First-principles data

[optPBE-vdW] ZrSnS4 [Imm2] (remark: doubtful): average electron effective mass = 0.98 m_0
[DFT-r2SCAN] corundum-type indium sesquioxide, sheared by +6.75% between the [1-100] and [11-20] axes: average electron effective mass = 0.19 m_0 [measured: unstrained In2O3 (Ia-3): electron mass 0.3 m_e (crystalline)]
[optB88-vdW] NaAc₂FeO₆ [#225] (remark: not the ground state): average electron effective mass = 1.13 m_0
[DFT-r2SCAN] NaGaP [#12]: average electron effective mass = 0.20 m_0
[GLLB-SC] SrCF [C2/m], -4.5% biaxial strain in the (001) plane, other dimensions held: average electron effective mass = 0.91 m_0
[DFT-HSE06] BeFeSi [#107]: average electron effective mass = 1.44 m_0
[r2SCAN+rVV10] Ba2CrNbO6 [Fm-3m], +1.6% uniaxial strain along [111] (remark: not the ground state): average electron effective mass = 0.62 m_0
[DFT-r2SCAN] Hf₂Ag₂ZnF₁₄ [#12]: average electron effective mass = 1.68 m_0
[r2SCAN+D3(BJ)] C₂₂H₁₂N₂O₂S [#2], pressure: 2 GPa (remark: doubtful): average electron effective mass = 3.80 m_0
[DFT-PBEsol] tetragonal strontium zirconium oxide, pressure: 12 GPa: average electron effective mass = 0.72 m_0
[DFT-PBEsol] Cs₂K₂ZrSe₄ [#21]: average electron effective mass = 0.52 m_0
[DFT-r2SCAN] Cs4Ca2Cl4IBr3 [Amm2], -1% uniaxial strain along [010]: average electron effective mass = 0.38 m_0
[mBJ] Sn₂TiPbO₆ [#99]: average electron effective mass = 0.64 m_0
[DFT-r2SCAN] α-elemental boron, [11-20] axis strained uniaxially by -0.8% (remark: doubtful: two programs disagree under PBEsol): average electron effective mass = 0.63 m_0 [measured: unstrained B (β-rhombohedral, R-3m): electron mass 4.5 m_e]
[DFT-PBEsol] Ti₃Pt₃Ge₂Si [#44], biaxially strained by +1.6% in the (001) plane (remark: doubtful): average electron effective mass = 0.51 m_0
[optPBE-vdW] Cs3RhF6 [C2/m] (remark: doubtful): average electron effective mass = 2.24 m_0
[DFT-HSE06] Al₅Ga₃N₈ [#21], +1.5% uniaxial deformation along [100], cell otherwise fixed: average electron effective mass = 0.33 m_0
[DFT-r2SCAN] zirconium orthogermanate [#12] (remark: doubtful): average electron effective mass = 0.58 m_0
[DFT-PBEsol] Ag₂B₂S₂TeSe [#5]: average electron effective mass = 0.31 m_0
[DFT-r2SCAN] SiO2 [P6322]: average electron effective mass = 0.57 m_0 [measured: SiO2 (amorphous): electron mass 0.5 m_e (film, tunnelling effective mass, thermally grown thin oxide, Fowler-Nordheim tunnelling)]
[TASK] LaY₃Ge₂Mo₂O₁₆ [#5] (remark: doubtful): average electron effective mass = 2.62 m_0
[DFT-HSE06] Cd₃Be₂STe₄ [#8], sheared by +1.5% between the [010] and [100] axes: average electron effective mass = 0.17 m_0
[r2SCAN+D3(BJ)] tungsten(IV) selenide [#187]: average electron effective mass = 0.58 m_0
[r2SCAN+D4] demicheleite-(Cl) (bismuth thiochloride) [#62]: average electron effective mass = 0.64 m_0